At the r2SCAN on r2SCAN+rVV10 geometries level, one H2O molecule in hydrogenated amorphous silicon carbide (SiC:H) with 42% H (modelled as Si40C44H60) (at one cell's lowest site, centred 2.12 Å from the nearest atom of the undisturbed glass, closest contact H to H 1.82 Å) (remark: not checked against measurements; the glass is a bond-switching model) shows an insertion energy (from the gas phase, negative when bound) of -0.07 eV.
At the DFT (r2SCAN) level, an extra Be atom in amorphous SiO2 (charge 0, mean over cells' lowest sites) (remark: not checked against measurements; a learned potential made the glass) shows a solution energy referenced to bulk Be of 0.25 eV and a solution energy relative to an isolated Be atom of -3.54 eV.
According to rev-vdW-DF2 on r2SCAN+rVV10 geometries, one Kr atom in amorphous phase of AlN (energetically preferred site in one glass model, centered 2.5 Å from the nearest atom of the unperturbed network, closest approach Kr–Al at 2.61 Å) (remark: not checked against measurements; a learned potential made the glass) has an insertion energy (from the gas phase, negative when bound) of 2.49 eV.
According to PBE0-D3(BJ) on r2SCAN+rVV10 geometries, one H2O molecule in amorphous phase of Zr$_{2}$Al$_{2}$O$_{7}$ (energetically preferred site in one glass model, centered 2.08 Å from the nearest atom of the unperturbed network, closest approach H–O at 1.44 Å) (remark: not checked against measurements; a learned potential made the glass; for the intact gas, which may also react with the glass) has an insertion energy (from the gas phase, negative when bound) of -0.88 eV.
At the RPBE level, B trapped at a vacancy in Co in P63/mmc (ferromagnetic, B next to 12 Co, including the vacancy's formation, B taken from α-rhombohedral B) (remark: not checked against measurements) shows an E$_{sol}$ (no ZPE) of 0.99 eV.
According to PBEsol on r2SCAN geometries, an extra Cu atom in organosilicate glass (SiCOH) with two methyl groups to three Si (charge +2, Fermi level at mid-gap, mean over cells' lowest sites) (remark: not checked against measurements; the glass is a bond-switching model) has a solution energy referenced to bulk Cu of 5.58 eV and a solution energy relative to an isolated Cu atom of 1.50 eV.
According to optB86b-vdW on r2SCAN geometries, an indium-on-scandium substitution in scandium trialuminide in #221 (remark: not checked against measurements) has an In impurity formation energy, referenced to bulk In and bulk Sc of 3.53 eV.
At the r2SCAN+rVV10 on rescaled r2SCAN geometries level, O trapped at a vacancy in Ta in Im-3m (O next to 5 Ta, including the vacancy's formation, O taken from O2 gas) (remark: not checked against measurements) shows an E$_{sol}$ (no ZPE) of -2.00 eV and an energy of dissolution (r2SCAN ZPVE included) of -1.97 eV.
According to RPBE on rescaled r2SCAN geometries, carbon at an interstitial site in titanium in #194 (minimum-energy position, 6 Ti around C, diamond as the C source) (remark: the same calculation in r2SCAN missed its lab check on heats of solution) has an E$_{sol}$ (no ZPE) of -1.69 eV.
At the r2SCAN+rVV10 on r2SCAN geometries level, interstitial Al in amorphous Si$_{4}$O$_{5}$N$_{2}$ (q = 0, average of the lowest-energy sites of the cells) (remark: not checked against measurements; a learned potential made the glass; charge or spin leaves the guest in some cells) shows a solution energy referenced to bulk Al of -0.05 eV and a solution energy relative to an isolated Al atom of -3.79 eV.
According to PBE0-D3(BJ) on r2SCAN+rVV10 geometries, one H2 molecule in amorphous sp²-bonded BN (at one cell's lowest site, centred 2.85 Å from the nearest atom of the undisturbed glass, closest contact H to B 2.69 Å) (remark: not checked against measurements; the glass is a bond-switching model; for the intact gas, which may also react with the glass) has an insertion energy (from the gas phase, negative when bound) of -0.16 eV.
According to PBE0-D3(BJ) on r2SCAN+rVV10 geometries, one CH4 molecule in amorphous phosphosilicate with a 1:8 phosphorus-to-silicon atom ratio (represented by Si$_{32}$P$_{4}$O$_{74}$) (energetically preferred site in one glass model, centered 3.19 Å from the nearest atom of the unperturbed network, closest approach H–O at 2.63 Å) (remark: not checked against measurements; the glass is a bond-switching model) has an insertion energy (from the gas phase, negative when bound) of -0.35 eV.
At the PBEsol on r2SCAN geometries level, a magnesium-on-silicon substitution in tungsten disilicide in #139 (remark: not checked against measurements; may not be converged with the cell's size) shows a Mg impurity formation energy, referenced to bulk Mg and bulk Si of 1.44 eV.
According to DFT (r2SCAN), an additional Ga atom in F-doped silica glass (SiOF) with 7% F (total charge +1, E$_{F}$ halfway between the band edges, sample mean over cells with the metal at each cell's lowest-energy site) (remark: not checked against measurements; the glass is a bond-switching model) has a solution energy referenced to bulk Ga of 0.97 eV and a solution energy relative to an isolated Ga atom of -1.86 eV.
At the RPBE on rescaled r2SCAN geometries level, hydrogen at an interstitial site in zirconium nitride in #225 (most stable position, H coordination: 4 Zr + 4 N, H source: H$_{2}$(g)) (remark: not checked against measurements) shows an E$_{sol}$ (no ZPE) of 1.53 eV and an energy of dissolution (r2SCAN ZPVE included) of 1.65 eV.
According to DD-PBE0 on r2SCAN geometries, Na_i in a-SiN:H ([H] = 20 at.%) (total charge +1, E$_{F}$ halfway between the band edges, sample mean over cells with the metal at each cell's lowest-energy site) (remark: not checked against measurements; the glass is a bond-switching model; the guest binds to a flaw of the glass in some cells) has a solution energy relative to an isolated Na atom of -2.16 eV.
At the r2SCAN+rVV10 level, one H2 molecule in amorphous phase of Si$_{3}$N$_{4}$ (energetically preferred site in one glass model, centered 2.46 Å from the nearest atom of the unperturbed network, closest approach H–N at 2.21 Å) (remark: not checked against measurements; a learned potential made the glass; for the intact gas, which may also react with the glass) shows an insertion energy (from the gas phase, negative when bound) of 0.17 eV and a zero-point energy correction to the solution energy of 0.14 eV.
At the RPBE on r2SCAN geometries level, substitutional molybdenum in rhodium metal in #225 (remark: not checked against measurements) shows a solution energy of Mo relative to bulk Mo of -0.94 eV.
At the optB86b-vdW on r2SCAN geometries level, a silver-on-titanium substitution in titanium nitride in #225 (element-rich limits at μ$_{i}$ = μ$_{i}$(pure element) or where a vacancy formation energy reaches zero, other compounds neglected) (remark: not checked against measurements) shows an Ag impurity formation energy in the Ti-rich limit, referenced to bulk Ag of 5.85 eV and an Ag impurity formation energy in the N-rich limit, referenced to bulk Ag of 3.33 eV.
According to r2SCAN+rVV10 on rescaled r2SCAN geometries, C trapped at a vacancy of Au in AuAl2 in Fm-3m (C next to 6 Al, including the vacancy's formation, C taken from diamond, removed Au referred to the pure element) (remark: not checked against measurements) has an E$_{sol}$ (no ZPE) of 3.54 eV.
According to DFT (r2SCAN), interstitial Ru in amorphous Al$_{3}$O$_{3}$N (total charge -1, E$_{F}$ halfway between the band edges, sample mean over cells with the metal at each cell's lowest-energy site) (remark: not checked against measurements; a learned potential made the glass) has a solution energy referenced to bulk Ru of 5.39 eV and a solution energy relative to an isolated Ru atom of -0.88 eV.
At the DFT (r2SCAN) level, C trapped at a vacancy of N in Ti2N in P42/mnm (C next to 6 Ti, including the vacancy's formation, C taken from CH4 with release of H2, removed N referred to the pure element) (remark: not checked against measurements) shows an E$_{sol}$ (no ZPE) of 3.27 eV and a dissolution energy including zero-point vibrational energy of 2.71 eV.
According to PBE0-D3(BJ) on r2SCAN+rVV10 geometries, one CO molecule in organosilicate glass (SiCOH) with 25% of its bridges as Si-CH$_{2}$-Si (Si$_{32}$C$_{16}$O$_{48}$H$_{32}$ model) (energetically preferred site in one glass model, centered 2.88 Å from the nearest atom of the unperturbed network, closest approach O–H at 2.58 Å) (remark: not checked against measurements; the glass is a bond-switching model) has an insertion energy (from the gas phase, negative when bound) of -0.34 eV.
According to rev-vdW-DF2 on r2SCAN+rVV10 geometries, one H2O molecule in non-crystalline SiOₓ of composition x = 1.5 (Si$_{44}$O$_{66}$ cell) (energetically preferred site in one glass model, centered 2.61 Å from the nearest atom of the unperturbed network, closest approach H–O at 1.98 Å) (remark: not checked against measurements; the glass is a bond-switching model) has an insertion energy (from the gas phase, negative when bound) of -0.53 eV.
At the PBEsol on r2SCAN geometries level, an extra Ti atom in amorphous Ti42Si8N50 (relaxed from the largest voids, mean over sites) (remark: not checked against measurements; a learned potential made the glass) shows a solution energy referenced to bulk Ti of -2.05 eV.
At the optB86b-vdW on r2SCAN geometries level, cobalt at an interstitial site in titanium diboride in #191 (remark: not checked against measurements; may not be converged with the cell's size) shows a solution energy of Co relative to bulk Co of 6.82 eV.
According to r2SCAN+rVV10 on r2SCAN geometries, an extra Ru atom in hydrogenated amorphous silicon carbonitride (SiCN:H) with 39% H (charge -1, Fermi level at mid-gap, mean over cells' lowest sites) (remark: not checked against measurements; the glass is a bond-switching model) has a solution energy referenced to bulk Ru of 2.86 eV and a solution energy relative to an isolated Ru atom of -3.81 eV.
According to r2SCAN on r2SCAN+rVV10 geometries, one Ar atom in amorphous TiO2 (at one cell's lowest site, centred 2.5 Å from the nearest atom of the undisturbed glass, closest contact Ar to O 2.78 Å) (remark: not checked against measurements; a learned potential made the glass) has an insertion energy (from the gas phase, negative when bound) of 0.70 eV.
According to PBEsol on rescaled r2SCAN geometries, H trapped at a vacancy in Mo in Im-3m (H next to 5 Mo, including the vacancy's formation, H taken from H2 gas) (remark: not checked against measurements) has an E$_{sol}$ (no ZPE) of 2.39 eV and an energy of dissolution (r2SCAN ZPVE included) of 2.39 eV.
According to rev-vdW-DF2 on r2SCAN+rVV10 geometries, one CH4 molecule in a-SiOCN containing 11 at.% H (Si$_{40}$O$_{40}$N$_{18}$C$_{10}$H$_{14}$ cell) (most stable site in a single supercell, center 2.79 Å from the nearest unperturbed host atom, shortest guest–host distance d(H–H) = 2.25 Å) (remark: not checked against measurements; the glass is a bond-switching model) has an insertion energy (from the gas phase, negative when bound) of -0.37 eV.
According to HSE06 on r2SCAN geometries, interstitial Bi in amorphous SiO$_{2}$ (total charge +3, E$_{F}$ halfway between the band edges, sample mean over cells with the metal at each cell's lowest-energy site) (remark: not checked against measurements; a learned potential made the glass) has a solution energy relative to an isolated Bi atom of 4.02 eV.
According to r2SCAN+rVV10 on rescaled r2SCAN geometries, the bound B–vacancy pair, with the vacancy on the Al site, in copper dialuminide in #140 (B adjacent to 4 Al and 4 Cu, including the cost of creating the vacancy, alpha-rhombohedral boron as B source, elemental reservoir for the removed Al) (remark: not checked against measurements) has an E$_{sol}$ (no ZPE) of 1.93 eV.